Rh/Ru/Rh trilayer of fcc Rh(111) and hcp Ru(0001), the Ru being 2 atomic planes thick, bottom to top, strain up to 0.4%, close-packed rows parallel, leads aligned / DFT (r2SCAN) (remark: an idealized interface) / interlayer spacing (between the Ru and the upper Rh): 2.16 Å / shortest Ru-Rh distance (between the Ru and the upper Rh): 2.66 Å
fcc rhodium (111) junction with a 4-atomic-plane rock-salt TaC(001) liner, lowest layer named first, shared in-plane supercell holding 5:3:5 surface cells, peak strain 2.9%, angle between close-packed rows across the lower interface 14°, across the upper 14°, metal on both sides oriented alike / DFT (r2SCAN) (remark: an idealized interface) / interlayer spacing (between the TaC and the upper Rh): 2.22 Å / shortest C-Rh distance (between the TaC and the upper Rh): 2.07 Å / shortest Ta-Rh distance (between the TaC and the upper Rh): 2.57 Å
bcc Mo(110)/CsCl-type RhAl(110) interface, lowest layer listed first, 4 and 2 surface cells matched, strain within 2.9%, close-packed rows parallel / DFT (r2SCAN) (remark: an idealized interface) / interlayer spacing (between the lower Mo and the upper RhAl): 2.26 Å / shortest Mo-Al distance (between the lower Mo and the upper RhAl): 2.73 Å / shortest Mo-Rh distance (between the lower Mo and the upper RhAl): 2.73 Å
hcp Ru(0001) / 11 atomic planes of N-terminated rock-salt TiN(111) / hcp Ru(0001) junction, bottom-up layer order, 9:7:9 surface meshes in the common cell, largest strain 1.6%, in-plane misorientation of close-packed rows 19° between layers 1 and 2 and 19° between layers 2 and 3 / DFT (r2SCAN) (remark: an idealized interface) / interlayer spacing (between the TiN and the upper Ru): 1.77 Å / shortest N-Ru distance (between the TiN and the upper Ru): 2.00 Å / shortest Ti-Ru distance (between the TiN and the upper Ru): 2.83 Å
fcc Ir(111) / 4 atomic planes of Mo2N (fcc metal with ordered N in half of its octahedral holes)(001) / fcc Ir(111) junction, lowest layer named first, shared in-plane supercell holding 17:6:17 surface cells, peak strain 2.1%, angle between close-packed rows across the lower interface 4°, across the upper 4°, metal on both sides oriented alike / DFT (r2SCAN) (remark: an idealized interface; a layer is distorted or partly rebuilt; a lower structure may exist) / interlayer spacing (between the Mo2N and the upper Ir): 2.38 Å / shortest N-Ir distance (between the Mo2N and the upper Ir): 2.81 Å / shortest Mo-Ir distance (between the Mo2N and the upper Ir): 2.46 Å
the fcc Cu(111) / one sheet of graphene / hcp Ru(0001) junction, listed from the bottom up, matched at 16:16:13 surface cells, strained by up to 1.8%, each crystal's close-packed rows turned from the last one's by 0° then 14°, taking the sheet's zigzag rows / r²SCAN+rVV10 (remark: an idealized interface) / interlayer spacing (between the graphene and the upper Ru): 2.37 Å / shortest C-Ru distance (between the graphene and the upper Ru): 2.21 Å
fcc Ir(111) / 7 atomic planes of N-terminated WC-type TaN(0001) / fcc Ir(111) junction, stacking sequence from the bottom, 16:13:16 surface-cell match, coherency strain at most 1.8%, relative azimuthal rotation of close-packed rows between neighbours 14° then 14°, twin relationship between the leads / DFT (r2SCAN) (remark: an idealized interface) / interlayer spacing (between the TaN and the upper Ir): 1.84 Å / shortest N-Ir distance (between the TaN and the upper Ir): 1.97 Å / shortest Ta-Ir distance (between the TaN and the upper Ir): 2.99 Å
CsCl-type IrAl(110) / Ti-terminated rock-salt TiN(111) (7 atomic planes) / CsCl-type IrAl(110) junction, bottom-up layer order, 6:10:6 surface meshes in the common cell, largest strain 1.3%, in-plane misorientation of close-packed rows 19° between layers 1 and 2 and 19° between layers 2 and 3 / DFT (r2SCAN) (remark: an idealized interface) / interlayer spacing (between the TiN and the upper IrAl): 2.37 Å / shortest N-Al distance (between the TiN and the upper IrAl): 3.56 Å / shortest N-Ir distance (between the TiN and the upper IrAl): 3.52 Å / shortest Ti-Al distance (between the TiN and the upper IrAl): 2.63 Å / shortest Ti-Ir distance (between the TiN and the upper IrAl): 2.48 Å
the C54 TiSi2(001) / 4 atomic planes of W2N (fcc metal with ordered N in half of its octahedral holes)(001) / C54 TiSi2(001) junction, listed from the bottom up, matched at 7:8:7 surface cells, strained by up to 2.5%, each crystal's close-packed rows turned from the last one's by 14° then 14°, with a the shortest axis and c the longest / DFT (r2SCAN) (remark: an idealized interface; a layer is distorted or partly rebuilt) / interlayer spacing (between the W2N and the upper TiSi2): 2.26 Å / shortest N-Si distance (between the W2N and the upper TiSi2): 2.77 Å / shortest N-Ti distance (between the W2N and the upper TiSi2): 2.22 Å / shortest W-Si distance (between the W2N and the upper TiSi2): 2.42 Å / shortest W-Ti distance (between the W2N and the upper TiSi2): 2.61 Å
L12 Al3Sc(111) / MnP-type NiSi(010) junction, listed from the bottom up, strained by up to 1.9%, each crystal's close-packed rows turned from the last one's by 14° / DFT (r2SCAN) (remark: an idealized interface) / interlayer spacing (between the lower Al3Sc and the upper NiSi): 2.08 Å / shortest Al-Si distance (between the lower Al3Sc and the upper NiSi): 2.48 Å / shortest Al-Ni distance (between the lower Al3Sc and the upper NiSi): 2.43 Å / shortest Sc-Si distance (between the lower Al3Sc and the upper NiSi): 2.60 Å / shortest Sc-Ni distance (between the lower Al3Sc and the upper NiSi): 2.71 Å
Al-terminated θ-CuAl2(110) / 3 atomic planes of Ta-terminated rock-salt TaN(111) / Al-terminated θ-CuAl2(110) junction, bottom-up layer order, 3:7:3 surface meshes in the common cell, largest strain 2.1%, in-plane misorientation of close-packed rows 17° between layers 1 and 2 and 17° between layers 2 and 3 / DFT (r2SCAN) (remark: an idealized interface; a layer is distorted or partly rebuilt) / interlayer spacing (between the TaN and the upper CuAl2): 2.07 Å / shortest N-Al distance (between the TaN and the upper CuAl2): 3.37 Å / shortest N-Cu distance (between the TaN and the upper CuAl2): 3.21 Å / shortest Ta-Al distance (between the TaN and the upper CuAl2): 2.61 Å / shortest Ta-Cu distance (between the TaN and the upper CuAl2): 2.63 Å
B1/fcc heterointerface with TiN(001) ∥ Cu(111), stacking from bottom to top, 3:5 coincidence cell, strain ≤ 1.7%, close-packed rows rotated by 14° from one crystal to the next / DFT (r2SCAN) (remark: an idealized interface) / interlayer spacing (between the lower TiN and the upper Cu): 2.40 Å / shortest N-Cu distance (between the lower TiN and the upper Cu): 2.14 Å / shortest Ti-Cu distance (between the lower TiN and the upper Cu): 2.63 Å
the L12 Al3Sc(111) / CsCl-type RhAl(110) junction, listed from the bottom up, matched at 5:12 surface cells, strained by up to 1.5%, each crystal's close-packed rows turned from the last one's by 19° / DFT (r2SCAN) (remark: an idealized interface) / interlayer spacing (between the lower Al3Sc and the upper RhAl): 2.37 Å / shortest Al-Al distance (between the lower Al3Sc and the upper RhAl): 2.60 Å / shortest Al-Rh distance (between the lower Al3Sc and the upper RhAl): 2.47 Å / shortest Sc-Al distance (between the lower Al3Sc and the upper RhAl): 2.72 Å / shortest Sc-Rh distance (between the lower Al3Sc and the upper RhAl): 2.61 Å
junction of (110)-oriented bcc tungsten with (001)-oriented C49-phase ZrSi₂, stacking from bottom to top, 12:3 coincidence cell, strain ≤ 2.2%, close-packed rows rotated by 17° from one crystal to the next / DFT (r2SCAN) (remark: an idealized interface) / interlayer spacing (between the lower W and the upper ZrSi2): 2.19 Å / shortest W-Si distance (between the lower W and the upper ZrSi2): 2.47 Å / shortest W-Zr distance (between the lower W and the upper ZrSi2): 2.79 Å
the hcp Ru(0001) / 3 atomic planes of N-terminated rock-salt TiN(111) / fcc Rh(111) junction, listed from the bottom up, matched at 9:7:9 surface cells, strained by up to 1.4%, each crystal's close-packed rows turned from the last one's by 19° then 19° / DFT (r2SCAN) (remark: an idealized interface) / interlayer spacing (between the TiN and the upper Rh): 1.87 Å / shortest N-Rh distance (between the TiN and the upper Rh): 2.02 Å / shortest Ti-Rh distance (between the TiN and the upper Rh): 2.79 Å
the fcc Ir(111) / 4 atomic planes of CsCl-type RuAl(110) / fcc Ir(111) junction, listed from the bottom up, matched at 15:8:15 surface cells, strained by up to 2.2%, close-packed rows parallel, the two leads twinned / DFT (r2SCAN) (remark: an idealized interface) / interlayer spacing (between the lower Ir and the RuAl): 2.22 Å / shortest Ir-Al distance (between the lower Ir and the RuAl): 2.60 Å / shortest Ir-Ru distance (between the lower Ir and the RuAl): 2.58 Å